hydroxylated rutile SnO2(110), with 4.7 terminal OH and 4.7 bridging OH per nm², ordered monolayer of the silanetriol C4H12O3Si (O-H* + R-Si(OH)3 → O-Si(OH)2R* + H2O, R = butyl), molecular coverage 3.11 nm⁻², 2 per periodic cell by BEEF-vdW on rev-vdW-DF2 geometries (remark: not checked against measurements; sensitive to the slab's thickness; the silanes aren't cross-linked; includes a rearrangement of the surface) → ΔE_rxn per molecule (vs uncoated surface + gas, negative if favourable) -0.44 eV
clean Co(0001) single-crystal surface, ordered monolayer of the carboxylic acid C12H25NO2 (R-COOH → RCOO* + ½ H2, R = 11-aminoundecyl), molecular coverage 3.81 nm⁻², 1 per periodic cell by optB88-vdW on rev-vdW-DF2 geometries (remark: not checked against measurements) → ΔE_rxn per molecule (vs uncoated surface + gas, negative if favourable) -2.46 eV
clean Ir(111) single-crystal surface, ordered monolayer of the carboxylic acid C13H10O2 (R-COOH → RCOO* + ½ H2, R = biphenyl-4-yl), molecular coverage 3.93 nm⁻², 2 per periodic cell by rev-vdW-DF2 (remark: not checked against measurements; a thicker slab probably binds a little more strongly) → ΔE_rxn per molecule (vs uncoated surface + gas, negative if favourable) -1.40 eV, monolayer formation energy per unit area from the uncoated surface and the gas (negative if favourable) -5.5 eV/nm²
hydroxylated α-Al2O3(1-102) with 4.1 terminal and 4.1 bridging OH per nm², ordered monolayer of the aminosilane C10H17NSi (O-H* + R-SiMe2(NMe2) → O-SiMe2R* + HNMe2, R = phenyl), molecular coverage 2.05 nm⁻², 1 per periodic cell by BEEF-vdW on rev-vdW-DF2 geometries (remark: not checked against measurements) → ΔE_rxn per molecule (vs uncoated surface + gas, negative if favourable) -0.91 eV
hexagonal La2O3, clean (0001) surface, ordered monolayer of the thiol C18H38S (R-SH → RS* + H*, R = octadecyl, H* on a surface anion), molecular coverage 4.99 nm⁻², 2 per periodic cell by BEEF-vdW on rev-vdW-DF2 geometries (remark: not checked against measurements; includes a rearrangement of the surface) → ΔE_rxn per molecule (vs uncoated surface + gas, negative if favourable) -0.57 eV
bare tetragonal SrTiO3(001), SrO-ended, ordered monolayer of the thiol C18H38S (R-SH → RS* + H*, R = octadecyl, H* on a surface anion), molecular coverage 4.95 nm⁻², 3 per periodic cell by optB88-vdW on rev-vdW-DF2 geometries (remark: not checked against measurements; protons moved, so the layer isn't quite the equation's product) → ΔE_rxn per molecule (vs uncoated surface + gas, negative if favourable) -3.28 eV
pristine AlN(10-10), ordered monolayer of the carboxylic acid C12H22O2 (R-COOH → RCOO* + H*, R = undec-10-enyl, H* on a surface anion), molecular coverage 3.24 nm⁻², 1 per periodic cell by BEEF-vdW on rev-vdW-DF2 geometries (remark: not checked against measurements) → ΔE_rxn per molecule (vs uncoated surface + gas, negative if favourable) -5.01 eV
4H-SiC(0001), with one OH on each top Si atom, ordered monolayer of the silanetriol C6H8O3Si (O-H* + R-Si(OH)3 → O-Si(OH)2R* + H2O, R = phenyl), molecular coverage 3.49 nm⁻², 2 per periodic cell by BEEF-vdW on rev-vdW-DF2 geometries (remark: not checked against measurements; on the hexagonally stacked one of this polytype's two terraces; the silanes aren't cross-linked) → ΔE_rxn per molecule (vs uncoated surface + gas, negative if favourable) -0.02 eV
bare w-ZnO(10-10), ordered monolayer of the alcohol C12H26O (R-OH → RO* + H*, R = dodecyl, H* on a surface anion), molecular coverage 2.98 nm⁻², 1 per periodic cell by optB88-vdW on rev-vdW-DF2 geometries (remark: not checked against measurements) → ΔE_rxn per molecule (vs uncoated surface + gas, negative if favourable) -2.74 eV
clean Au(111) single-crystal surface, ordered monolayer of the amine C12H27N (R-NH2 → RNH2*, R = dodecyl), molecular coverage 5.49 nm⁻², 2 per periodic cell by optB88-vdW on rev-vdW-DF2 geometries (remark: not checked against measurements; without the herringbone reconstruction; not every molecule is bonded to the surface) → ΔE_rxn per molecule (vs uncoated surface + gas, negative if favourable) -2.01 eV
clean Ta(110) single-crystal surface, ordered monolayer of the thiol C6H5F9S (R-SH → RS* + ½ H2, R = 1H,1H,2H,2H-perfluorohexyl), molecular coverage 3.72 nm⁻², 2 per periodic cell by rev-vdW-DF2 (remark: not checked against measurements) → ΔE_rxn per molecule (vs uncoated surface + gas, negative if favourable) -3.18 eV, monolayer formation energy per unit area from the uncoated surface and the gas (negative if favourable) -11.9 eV/nm², work function of the bare surface 4.99 eV
pristine NiAl(110), ordered monolayer of the carboxylic acid C13H10O2 (R-COOH → RCOO* + ½ H2, R = biphenyl-4-yl), molecular coverage 3.46 nm⁻², 2 per periodic cell by rev-vdW-DF2 (remark: not checked against measurements) → ΔE_rxn per molecule (vs uncoated surface + gas, negative if favourable) -2.09 eV, monolayer formation energy per unit area from the uncoated surface and the gas (negative if favourable) -7.2 eV/nm², work function of the bare surface 4.89 eV
clean rutile TiO2(110), ordered monolayer of the thiol C12H10S (R-SH → RS* + H*, R = biphenyl-4-yl, H* on a surface anion), molecular coverage 5.23 nm⁻², 2 per periodic cell by rev-vdW-DF2 (remark: not checked against measurements; sensitive to the slab's thickness; not every molecule is bonded to the surface; protons moved, so the layer isn't quite the equation's product) → ΔE_rxn per molecule (vs uncoated surface + gas, negative if favourable) -1.03 eV, monolayer formation energy per unit area from the uncoated surface and the gas (negative if favourable) -5.4 eV/nm²
clean Ni(111) single-crystal surface, ordered monolayer of the phosphonic acid C6H7O3P (R-PO(OH)2 → RPO3H* + ½ H2, R = phenyl), molecular coverage 3.85 nm⁻², 2 per periodic cell by optB88-vdW on rev-vdW-DF2 geometries (remark: not checked against measurements) → ΔE_rxn per molecule (vs uncoated surface + gas, negative if favourable) -2.12 eV
clean Mo(110) single-crystal surface, ordered monolayer of the sulfonic acid C10H5F17O3S (R-SO3H → RSO3* + ½ H2, R = 1H,1H,2H,2H-perfluorodecyl), molecular coverage 2.86 nm⁻², 1 per periodic cell by rev-vdW-DF2 (remark: not checked against measurements) → ΔE_rxn per molecule (vs uncoated surface + gas, negative if favourable) -3.08 eV, monolayer formation energy per unit area from the uncoated surface and the gas (negative if favourable) -8.8 eV/nm², work function of the bare surface 4.85 eV
bare (001) surface of the monoclinic polymorph of ZrO2, ordered monolayer of the phosphonic acid C8H19O3P (R-PO(OH)2 → RPO3H* + H*, R = octyl, H* on a surface anion), molecular coverage 2.48 nm⁻², 2 per periodic cell by BEEF-vdW on rev-vdW-DF2 geometries (remark: not checked against measurements; the surface may rebuild to a lower form; protons moved, so the layer isn't quite the equation's product; includes a rearrangement of the surface) → ΔE_rxn per molecule (vs uncoated surface + gas, negative if favourable) -3.09 eV